Simulation summary

RPBE//rev-vdW-DF2 predicts that CH2OH* on dmbd-precovered Ru(0001) (1.3 dmbd/nm²) (1.59 nm² cell, dmbd: 2,3-dimethylbutadiene) (remark: the same calculation in rev-vdW-DF2 missed its lab check on clean surfaces) has a formation energy (against CH4(g), H2O(g) and H2(g)) of 1.87 eV. HSE06 predicts that oxygen vacancy (V_O) close to the interface between amorphous ZrO2 and amorphous SiO2 (5.7 Å into the amorphous ZrO2 from interface 2, at a site bonded to 3 Zr, Fermi level at the VBM of amorphous ZrO2, against O2 molecules) (remark: one site in one model; a lower structure may be missing; not checked against measurements) has a formation energy (charge +2) of -0.64 eV. RPBE//rev-vdW-DF2 gives Mo(PF3) on Mo/N-terminated β-Mo2N(001) (remark: the same calculation in rev-vdW-DF2 missed its lab check) a formation energy (against Mo(s), HF(g), PH3(g) and H2(g)) of 0.07 eV. HSE06 gives an O vacancy close to the SiO2/Si0.25Ge0.75(001) interface, with unstrained Si0.25Ge0.75 (0.3 Å into the amorphous SiO2 from interface 1, at a site bonded to 2 Si, Fermi level at the VBM of Si0.25Ge0.75, against O2 molecules) (remark: one site in one model; not checked against measurements) a formation energy (charge 0) of 4.60 eV. r2SCAN gives a C vacancy near the interface of SiO2 on the (1-100) face of 4H-SiC (0.2 Å into the 4H-SiC from interface 2, at a site bonded to 1 O + 3 Si, Fermi level at the VBM of 4H-SiC, against graphite) (remark: one site in one model; the defect moves or rebonds away from this site; includes a wider rearrangement of the stack; not checked against measurements) a formation energy (charge +1) of -2.28 eV, a formation energy (charge 0) of -2.44 eV, a formation energy (charge -1) of 1.09 eV and a formation energy (charge -2) of 4.28 eV. HSE06 gives an As vacancy near the interface of pseudomorphic Al0.25Ga0.75As on GaAs(001) (0.7 Å into the GaAs from interface 1, at a site bonded to 4 Ga, Fermi level at the VBM of GaAs, against grey As) (remark: one site in one model; the defect moves or rebonds away from this site; not converged with the cell's size; not checked against measurements) a formation energy (charge -2) of 5.56 eV and a formation energy (charge -3) of 6.29 eV. r2SCAN+rVV10//rev-vdW-DF2 predicts that acac adsorbed on Rh(100) (acac: acetylacetonate) (remark: the same calculation in rev-vdW-DF2 missed its lab check) has a formation energy (against CH4(g), H2O(g) and H2(g)) of 4.02 eV. DD-PBE0 predicts that interstitial F in amorphous In-Ga-Zn oxide (In:Ga:Zn = 4:1:1) (at a site where it rests at charge -1 as a fluoride ion, with F bonded to In at 2.08 Å, In at 2.16 Å, In at 2.27 Å, Fermi level at the conduction band minimum, against ½F2) (remark: a learned potential made the glass; not checked against measurements; one site in one model) has a formation energy (charge -1) of -3.21 eV. rev-vdW-DF2 gives atomic H adsorbed on Ni/Si-terminated NiSi(111) precovered with 8.6 CO per nm² (1.16 nm² cell) (remark: this method missed its lab check on clean surfaces; the surface itself rearranges) a formation energy (against H2(g)) of -0.38 eV and a change in adsorption energy from the clean surface (positive if weaker) of 0.22 eV. r2SCAN+rVV10//rev-vdW-DF2 predicts that SiH2CH3 adsorbed on Si-terminated MnP-type RhSi(011) (axes b < a < c) precovered with 8.8 CH3 per nm² (1.58 nm² cell) (remark: the same calculation in rev-vdW-DF2 missed its lab check on clean surfaces; the layer rearranges into a lower form than its reference; the search may have missed a lower arrangement of the layer) has a formation energy (against CH4(g), SiH4(g) and H2(g)) of -0.22 eV and a change in adsorption energy from the clean surface (positive if weaker) of 0.91 eV. HISS gives near-interfacial V_O in Si0.75Ge0.25(001)/SiO2/HfO2 (Si0.75Ge0.25 pseudomorphic to Si) (2.5 Å into the amorphous SiO2 from interface 1, the upper (001) face of Si0.75Ge0.25 against SiO2, at a site bonded to 2 Si, Fermi level at the VBM of Si0.75Ge0.25, against O2 molecules) (remark: one site in one model; not checked against measurements) a formation energy (charge +2) of 8.41 eV, a formation energy (charge +1) of 8.30 eV and a formation energy (charge 0) of 6.16 eV. HSE06 (relaxed in HSE06) predicts that interstitial Cl in amorphous In-Ga-Zn oxide (In:Ga:Zn = 2:3:1) (at a site where it rests at charge -1 as a chloride ion, with Cl bonded to In at 2.57 Å, In at 2.65 Å, In at 2.76 Å, Fermi level at the conduction band minimum, against ½Cl2) (remark: a learned potential made the glass; not checked against measurements; one site in one model) has a formation energy (charge -1) of -0.88 eV. HSE06 predicts that a missing Ga atom near the Al2O3/Ga-terminated GaAs(001) interface (0.8 Å into the GaAs from interface 1, the upper cation-terminated (001) face of GaAs against Al2O3, at a site bonded to 2 As + 2 O, Fermi level at the VBM of GaAs, against α-Ga) (remark: one site in one model; includes a wider rearrangement of the stack; not converged with the cell's size; a hybrid's energy for a metal is a doubtful reference; not checked against measurements) has a formation energy (charge +1) of 3.08 eV. HISS predicts that near-interface H interstitial in the o-HfO2(100)/a-SiO2 stack (1.5 Å into the amorphous SiO2 from interface 2, bonded to 1 O at charge +1, bonded to 1 Hf + 1 Si at charge -1, Fermi level at the VBM of orthorhombic HfO2, against H2 molecules) (remark: one site in one model; the H stays a proton, with its electrons on the stack's own atoms; not checked against measurements) has a formation energy (charge 0) of 2.00 eV. HSE06 gives fluorine substituting for oxygen in amorphous indium gallium oxide with In:Ga = 1:1 (at an O site originally bonded to Ga at 1.88 Å, Ga at 1.90 Å, In at 2.18 Å, Fermi level at the conduction band minimum, against ½F2 and ½O2) (remark: a learned potential made the glass; not checked against measurements; one site in one model; a lower form exists; may include the glass's own relaxation; it settled at another place or with other bonds) a formation energy (charge +1) of -0.90 eV. r2SCAN+rVV10//rev-vdW-DF2 predicts that CCHNH adsorbed on Co/Si-terminated CoSi2(110) (remark: the same calculation in rev-vdW-DF2 missed its lab check) has a formation energy (against CH4(g), NH3(g) and H2(g)) of 2.68 eV.